DFT results

Calculations on ScRuRhGa in F-43m with DFT (LDA) yield a density of states N(E) averaged over approximately E_F ± 0.2 eV of 0.678 states/eV per atom, a ⟨v_F⟩ of 4.136 10⁵ m/s, an arithmetic mean of the Voigt and Reuss shear moduli of 82.42 GPa, a Young's modulus (Voigt–Reuss–Hill average) of 217.6 GPa, a single-crystal elastic constant C11 of 306.8 GPa and a single-crystal elastic constant C12 of 148.5 GPa.